distorted cubic TaN(100) without adsorbates, surface Ta atom (bonded to 5 N, and to O of the adsorbate; 0.6 Å below the adsorbate-free surface's top heavy atom) beside intact adsorbed AlMe2(OiPr), coverage 0.65 per nm²; RPBE ΔSCF on r2SCAN+rVV10 geometries (remark: its lab check passed, but had no case like this; the thin slab distorts; the surface is metastable, as it has a lower form; the slab is probably too thin, so it may be 0.4 eV off; its calibration, in a metal, may not carry over); E_B(Ta 4f7/2) (E_F = 0, calibrated to one experimental line): 23.86 eV